Q: What does SevenNet-0 (machine-learned potential) give for Sr2Ti2AsSbOF2 (I4mm)?
A: The bulk modulus is 72 GPa.

Q: What does HSE give for the (11-20) surface of BaLaNO (R3m) (11.3 Å film)?
A: The mean distance to the nearest neighbour is 2.360 Å, the distance between the film's outermost nuclei is 9.731 Å and the shortest distance between two atoms is 2.237 Å.

Q: What does r²SCAN give for neutral antisite Hf on the In sublattice (Hf_In) in Hf3Zr3In (P63/m) (supercell of 28 atoms)?
A: The mean outward shift of the defect site's first shell of neighbours is 0.010 Å and the largest shift of a host atom is 0.034 Å.

Task: estimate the HSE result for the (100) surface of VPt7 (I4/mmm) (3.9 Å film).
Answer: density of states within about 0.2 eV of the Fermi level 0.573 states/eV per atom, spin polarisation near the Fermi level -29.96 % and largest spin moment on one atom 1.609 μB

Task: estimate the HSE result for the (110) surface of Li2PtAl (F-43m) (10.6 Å film).
Answer: calculated band gap 0.0 eV

Task: estimate the DFT-LDA result for the (100) facet of ZrMnPt2 (I4/mmm) (film 10.0 angstroms in thickness).
Answer: calculated band gap 0.0 eV

Task: estimate the TASK result for the (100) facet of HfPt2Si2 (I4/mmm) (film 7.9 angstroms in thickness).
Answer: work function 4.5 eV

Q: What does WC give for Ca at the Mg position (Ca_Mg) in MgNiIn5 (P4/mmm) (1/4 substitution)?
A: The substitution energy is -1.5 eV.

Q: What does GGA-PBEsol give for SrY4Rh5 (P4/mmm)?
A: The elastic constant C44 is 34.19 GPa, the Poisson's ratio (Hill average) is 0.355, the longitudinal speed of sound in a polycrystal is 4.268 km/s, the transverse speed of sound in a polycrystal is 2.024 km/s and the elastic Debye temperature is 249.9 K.

Q: What does r²SCAN give for a neutral Mo vacancy defect (Vac_Mo) in MoCo5 (R-3c) (36-site supercell, μ_Mo at the Mo-rich limit)?
A: The formation energy is 1.1 eV.

Q: What does r2SCAN+D3(BJ) give for ordered In0.25Ga0.75Te0.25Se0.5S0.25 (Pm)?
A: The hole mass (harmonic mean over directions) is 0.312 m_e, the shear modulus (Hill average) is 15.15 GPa, the Young's modulus (Hill average) is 38.68 GPa, the energy of mixing from In4TeSe2S and Ga4TeSe2S in the Pm structure is 29.75 meV/atom and the Poisson's ratio (Hill average) is 0.276.

Task: estimate the r2SCAN+SOC result for neutral antisite Al on the Ga sublattice (Al_Ga) (site 3 of 3) in Sc2Ga8Al (P4/mmm) (supercell of 44 atoms).
Answer: density of states within about 0.4 eV of the Fermi level 0.334 states/eV per atom